We ran mBEEF on ScRhZn$_{2}$Cd$_{2}$ in Imm2 (remark: doubtful: the cell and its end members may not have kept one structure) and found that its energy relative to the composition-weighted average of ScRhZn$_{4}$ and ScRhCd$_{4}$ in their F-43m forms is 45.39 meV/atom.